| Formula | Space group | Method | Mean bond length at the Cu site for 4-fold coordination [angstrom] | Mean bond length at the Ag site for 4-fold coordination [angstrom] |
|---|---|---|---|---|
| AgCuS₂SiTe₂Zn | C2, No. 5 | hybrid DFT (HSE06) | 2.470 | 2.647 |